Simulation summary

When CaMgAu2Ga2 (P-3m1) is calculated with DFT (r2SCAN), the formation energy is -0.63 eV/atom.